Q: What does PBEsol give for a (101)-oriented tetragonal Bi₂CoHf₄ surface (I4/mcm, tetragonal) (11.5 Å thick film)?
A: The work function is 3.66 eV.

Q: What does r²SCAN give for tetragonal NbTa₃Zr₂N₂ (P4mm, tetragonal)?
A: The density is 11.42 g/cm³, the mean distance to the nearest neighbour is 2.305 Å, the mean distance from Nb to its nearest neighbour is 2.803 Å and the mean distance from Ta to its nearest neighbour is 2.336 Å.

Q: What does SOGGA give for P_C (site 3 of 3) in monoclinic Zr₂Hf₃C₃N₂ (Cm, monoclinic) (1-in-9 replacement)?
A: The density of states within about 0.4 eV of the Fermi level is 0.237 states/eV per atom.

Q: What does vdW-DF3-opt2 give for a (001)-oriented orthorhombic Sc₃Se surface (Cmcm, orthorhombic) (8.5 Å thick film) (remark: doubtful: it includes the strain energy of another functional's geometry)?
A: The surface energy is 1.57 J/m2.